formula	symmetry	functional	remark	net magnetic moment μ [μB per atom]
ErBiCl₆	Amm2, No. 38	r2SCAN+rVV10	4f moments left out	0.00
HgCdSeS	R3m	HSE06+D3	-	0.00